First-principles data

Formula  Space group  Functional  Remark  Energy of mixing from HfRe2 and ZrRe2 in the P63/mmc structure [meV/atom]
hexagonal Hf1 Re4 Zr1  P63mc  rSCAN  doubtful: it includes the strain energy of another functional's geometry  1.700